Calculated properties

tetragonal TiAl12 (space group I4/m, #87) | DFT-r2SCAN | crystal density 2.99 g cm⁻³ | energy relative to the most stable decomposition products 26 meV per atom | atomisation energy per atom 3.79 eV/atom | electronic density of states at the Fermi level N(E_F) 0.41 per eV per atom
X2-Sc2SiO5, ion: Cu, by: interstitial, directions: 1 | r2SCAN (on a learned potential's structures, which DFT didn't relax again where its forces were small, with any size correction from that potential's own relaxations) (remark: here with no correction for the supercell's size) | diffusion barrier of interstitial copper along the most favourable path 0.45 eV
tetragonal NaSrLaWReO8(AsO4) (space group I-4, #82) | DFT-HSE06 | average volume per atom 14.0 Å³ per atom
orthorhombic HfZrBeGe3Se (space group Cmcm, #63) | DFT-r2SCAN | E_form -0.47 eV/atom
Li4Ti5O12 (space group C2/c), (100) surface | DFT-r2SCAN | surface energy γ 0.91 J/m²
rhombohedral LaOF (space group R-3m) | DFT-HSE06 | calculated band gap 5.86 eV
NaNbO3 (space group R3c), (01-15) surface | DFT-PBEsol | surface energy γ 0.97 J/m²
α-GeTe (space group R3m) | vdW-DF3-opt2 | crystal density 6.07 g cm⁻³ | energy relative to the most stable decomposition products -52 meV per atom [experiment: density = 6.14 g/cm³]
triclinic La9Ta2PoO21 (space group P1, #1) | r2SCANh | E_form -3.40 eV/atom
Pb2Hf2Ge11O30 (space group P-31m) | r2SCAN+rVV10 | average volume per atom 10.2 Å³ per atom
monoclinic Cu3Zn2TaO6 (space group C2/m, #12) | HSEsol | calculated E_g (direct) 2.96 eV | calculated E_g (with SOC) 2.94 eV | crystal density 7.05 g cm⁻³ | energy relative to the most stable decomposition products 46 meV per atom
triclinic Y4Al4O11 (space group P1, #1) | DFT-r2SCAN | magnetization M 0.00 Bohr magnetons per atom